First-principles data

When the (100) surface of Si5CGe4 in Imm2 (7.5 Å film) is calculated with PBEsol0, the calculated minimum direct energy gap is 1.083 eV.
We ran GGA-PBEsol on a sheet of MoW2S5Se (remark: doubtful) and found that its electron affinity is 4.18 eV.
We ran GGA-PBEsol on neutral interstitial H in ordered ZnS0.4Te0.6 in Cm (30-atom supercell) and found that its maximum host-atom displacement is 0.543 angstrom.
We ran r²SCAN on HfSnO3 in R-3 and found that its calculated minimum direct energy gap is 3.502 eV.
When NbTiSr2O6 in P4/mmm is calculated with LDA, the average DOS within approximately ±0.4 eV of the Fermi level is 0.195 states/eV per atom.
We ran r²SCAN on a neutral Zr-site vacancy (next to 6 N) in Zr5CN4 in C2/m (supercell size: 30 atoms, reference: pure elements) and found that its energy of formation is 2.94 eV.
When a sheet of InI is calculated with r²SCAN, the calculated band gap is 2.47 eV.
We ran GGA-PBEsol on a sheet of MoPBr (remark: doubtful) and found that its electron affinity is 3.30 eV.
We ran GGA-PBE on GaInSe3 in R3c and found that its calculated band gap is 0.00 eV.
We ran LDA on the B20 MnSi (001) surface (8.9 Å thin film) and found that its average DOS within approximately ±0.2 eV of the Fermi level is 0.655 states/eV per atom, its spin polarization P close to the Fermi level is -29.64 % and its largest local magnetic moment (spin contribution) is 2.768 μ_B.
We ran r²SCAN on VLu2AsS8 in I-4m2 (remark: doubtful: the cell and its end members may not have kept one structure) and found that its energy relative to the composition-weighted average of LuVS4 and LuAsS4 in their I41/amd forms is -1.576 meV/atom.
We ran SevenNet-l3i5 (machine-learned potential) on a neutral Ta-site vacancy in WTaN2 in Imm2 (supercell size: 32 atoms, reference: pure elements) and found that its energy of formation is 1.71 eV.